{"compound": "Ni2PtGa3(041) surface", "space_group": "Cmmm, no. 65", "system": "without spin polarization", "method": "GGA-PBEsol", "work function [eV]": 4.70}